Simulation summary

* Al3AsSb2 [No. 164]: GGA-PBEsol density of states within about 0.2 eV of the Fermi energy 0.399 states/eV per atom, Hill-averaged shear modulus GH 27.54 GPa, Hill-averaged Young's modulus 73.44 GPa, C11 108.8 GPa, C12 50.57 GPa, C13 57.99 GPa
* Hf3ZrCN3 [No. 221]: r²SCAN density of states within about 0.2 eV of the Fermi energy 0.265 states/eV per atom, Hill-averaged shear modulus GH 186.1 GPa, Hill-averaged Young's modulus 455.9 GPa, C11 579.3 GPa, C12 124.8 GPa, C44 162.8 GPa
* MgAgZn2 [No. 65]: r²SCAN+D4 density of states within about 0.2 eV of the Fermi energy 0.269 states/eV per atom, average vF 11.09 10⁵ m/s
* Sn4HgSeTe4 [No. 160]: r²SCAN density of states within about 0.2 eV of the Fermi energy 0.155 states/eV per atom
* W3Mo5 [No. 115]: MS0 (remark: doubtful: the average over energy may be far from the value at the Fermi level itself, and can even change the other way) density of states within about 0.2 eV of the Fermi energy 0.507 states/eV per atom
* ScInZr2C4 [No. 65]: rMS-RPBEl density of states within about 0.2 eV of the Fermi energy 0.510 states/eV per atom
* BaMg2Cu2 [No. 139], under uniaxial strain of -0.75% in the [001] direction: r²SCAN+SOC density of states within about 0.2 eV of the Fermi energy 0.545 states/eV per atom, elastic strain energy 0.181 meV/atom, applied uniaxial stress (σ > 0 for tension) -0.249 GPa
* Zr4B2TeSe [No. 187]: r²SCAN density of states within about 0.2 eV of the Fermi energy 0.459 states/eV per atom
* V2NiSi2 [No. 127], same cell size and shape as Ti2NiSi2: r²SCAN-L density of states within about 0.2 eV of the Fermi energy 0.951 states/eV per atom
* Mo2W7 [No. 164], same cell size and shape as Ti2W7: DFT-LDA density of states within about 0.2 eV of the Fermi energy 0.512 states/eV per atom
* CoNi2 [No. 139], +0.5% (001) biaxial strain: r²SCAN density of states within about 0.2 eV of the Fermi energy 0.831 states/eV per atom, average vF 3.883 10⁵ m/s, near-EF spin polarization -63.27 %, max. atomic spin moment ms 1.977 μ_B, elastic strain energy 0.577 meV/atom, average in-plane normal stress (+ tensile, − compressive) 1.606 GPa
* HfZrCN [No. 25]: HSE density of states within about 0.2 eV of the Fermi energy 0.297 states/eV per atom